Simulation summary

1. Si(100)(2×1)-Cl, one Cl atop each dimer atom, etch step (*Ge)2(*GeCl)SiCl + Cl(g) → (*Ge)2SiCl2 + *GeCl• (Cl• breaking the Si-Ge dimer bond, from the Si side; Ge in place of three of the site's Si neighbours), 1.18 nm² cell: RPBE//r2SCAN+rVV10 (remark: r2SCAN+rVV10 missed its lab check on barriers; its electronic state is in doubt; other bonds change too; semilocal DFT tends to lower or remove radicals' barriers; the etchant has already bound at the start; the saddle covers only part of the step; the saddle may be that of another motion) barrier height for the reverse reaction 0.39 eV